Compound	Case	Method	Remark	Result
free-standing (100) slab of tetragonal (P42/nmc) Hf$_{0.5}$Zr$_{0.5}$O$_2$ with 8 cation layers	alternating Hf/Zr planes, 2 F substituting for each of 2 O per 37 Å² per side, indexed to a 3.6 × 3.6 × 5.2 Å cell	r²SCAN+rVV10	not checked against measurements; it may have no barrier to the lower form; only metastable; the k-mesh can miss a band edge	ionisation energy (mean of both faces) 9.88 eV; electron affinity (mean of both faces) 4.93 eV; calculated band gap (counting any surface states) 4.95 eV
unsupported 6-cation-layer HfO$_2$ (100) slab cleaved from the monoclinic P21/c phase	2 added O (peroxo) per side per 27 Å² cell	HSE06 on r²SCAN+rVV10 geometries	this method missed its lab check; the k-mesh can miss a band edge	ionisation energy (from the bulk band edge, mean of both faces) 10.24 eV
substrate-free ZrO$_2$ film with a thickness of 8 cation layers, cut parallel to the (111) plane of the polar Pca21 crystal	bulk P along [001], H$_2$O surface density of 4 per 46 Å² on each of the two faces	one-shot HSE06 on r²SCAN+rVV10 orbitals and geometries	not checked against measurements; some molecules are loosely bound and turn easily; sensitive to the arrangement of H; the k-mesh can miss a band edge	ionisation energy (polarization's positive face) 4.24 eV; ionisation energy (polarization's negative face) 8.46 eV; electron affinity (polarization's positive face) 0.83 eV; electron affinity (polarization's negative face) 5.05 eV; calculated band gap (counting any surface states) 3.41 eV